DFT results

At the DFT-PBEsol level, the (110) surface of Ta2NbMo3 (P4/mmm) (6.8 Å film) shows an E_surf of 3.0 J/m². At the DFT-r2SCAN level, VTaO4(0 1 0) surface (P2_1/c, No. 14) (9.4 Å thick film) shows an E_surf of 1.3 J/m². At the SG4 level, the (100) surface of LaZn2GaGe (Imm2) (8.5 Å film) (remark: doubtful: it includes the strain energy of another functional's geometry) shows an E_surf of 1.1 J/m². At the DFT-PBEsol level, Rb2PdPtO4(0 1 0) surface (Amm2, No. 38) (7.3 Å thick film) shows an E_surf of 0.2 J/m². According to DFT-r2SCAN, HfTe(11-20) surface (P-6m2, No. 187) (7.4 Å thick film) has an E_surf of 1.0 J/m². At the DFT-PBEsol level, NbAlC(1 1 0) surface (P4/nmm, No. 129) (6.6 Å thick film) shows an E_surf of 1.4 J/m². According to DFT-r2SCAN, the (001) surface of Nb2Co7 (C2/m) (5.8 Å film) (remark: doubtful) has an E_surf of 2.7 J/m². According to DFT-r2SCAN, MoRu2Ni(1 0 0) surface (Imm2, No. 44) (5.4 Å thick film) has an E_surf of 2.9 J/m². According to DFT-PBEsol, La4Sc(1 0 1) surface (I4/mmm, No. 139) (10.7 Å thick film) has an E_surf of 1.0 J/m². At the DFT-PBEsol level, Ge2HfTiO6(11-20) surface (R3m, No. 160) (5.6 Å thick film) shows an E_surf of 0.5 J/m². At the HSEsol level, Ti2Nb3N5(1 1 0) surface (I4/mmm, No. 139) (8.6 Å thick film) (remark: doubtful: it includes the strain energy of another functional's geometry) shows an E_surf of 1.5 J/m². At the DFT-r2SCAN level, In2ZrTe3(0 1 0) surface (C2/m, No. 12) (19.2 Å thick film) shows an E_surf of 0.5 J/m².